W3MoSe4Te4 in P3m1, neutral W-on-Te antisite (site 2 of 4), 36-atom cell by optB88-vdW (remark: doubtful) -> total spin magnetic moment of the cell 0.002 μB
beta-AuSe in C2/m, neutral Se vacancy, 36-atom cell, Se-rich by PBE+D3(BJ) -> ΔE_f 1.72 eV